Simulation summary

DFT-PBEsol run on UKF6 [R-3, no. 148], (11-20) facet, thickness t = 7.7 Å finished: surface energy σ = 0.0 J m⁻²
SCAN+rVV10 run on H3SBr [R3m], neutral S vacancy, 35-atom cell, from the pure elements (remark: doubtful: it includes the strain energy of another functional's geometry) finished: ΔEf = 1.4 eV
r2SCAN+rVV10 run on Sc8P4Se3S [Fmm2] finished: N(E) within ~0.4 eV of EF = 0.367 states/eV per atom
DFT-HSE06 run on Mg2GeSiO6 [P2_1/c, no. 14] finished: ΔHf = -2.4 eV atom⁻¹
BEEF-vdW run on La3Co2Ge4 [C2/m], As substituting for Ge (3-fold site), 1 in 12 (remark: doubtful: it includes the strain energy of another functional's geometry) finished: substitution energy = -0.7 eV
DFT (LDA) run on Zr2Hf2S3Se5 [P1, no. 1], neutral S monovacancy (site 3 of 3), 24-atom supercell, elemental reference states (remark: doubtful: it includes the strain energy of another functional's geometry) finished: ΔEf = 4.4 eV
DFT-PBEsol run on AgSr2 [C2/m, no. 12] finished: N(E) within ~0.2 eV of EF = 0.738 states/eV per atom
DFT-HSE06 run on Rh3HfGe2 [P6_3/mmc, no. 194], substitutional Ta on the Hf site, 1 out of 6 finished: N(E) within ~0.4 eV of EF = 0.210 states/eV per atom
WC run on Na5HCl4 [I4/mmm, no. 139] finished: average volume per atom = 21 Å^3/atom
DFT-HSE06 run on Al5GaP6 [P-4m2, no. 115], substitutional Ge on the Al site (site 3 of 3), 1 out of 20 (remark: doubtful: it includes the strain energy of another functional's geometry) finished: substitution energy = 2.4 eV
DFT-HSE06 run on PdCsCl3 [Ibam, no. 72], substitutional Au on the Pd site, 1 out of 8 (remark: doubtful) finished: calculated maximum gap around the Fermi energy = 1.794 eV
DFT-HSE06 run on Sn2Au9Ca3 [C2/m, no. 12], (001) facet, thickness t = 13.4 Å (remark: doubtful: it includes the strain energy of another functional's geometry) finished: surface energy σ = 0.8 J m⁻²
DFT-r2SCAN run on V3Ti5C4 [Cm, no. 8], neutral C monovacancy (site 4 of 4), periodic cell with 36 atoms finished: mean outward relaxation of the nearest neighbours around the defect = -0.023 angstrom, largest host-atom relaxation distance = 0.263 angstrom
DFT-PBEsol run on Au5Pt4 [I4/mmm, no. 139] finished: N(E) within ~0.2 eV of EF = 0.755 states/eV per atom
DFT-r2SCAN run on Nb3CN2 [Immm, no. 71], (001) facet, thickness t = 18.8 Å finished: work function = 3.2 eV
DFT-r2SCAN run on Pt3Pd4Au [C2/m], neutral Au-on-Pt antisite (next to 8 Pd and 4 Pt), 32-atom cell finished: mean outward relaxation of the nearest neighbours around the defect = 0.021 angstrom, largest host-atom relaxation distance = 0.047 angstrom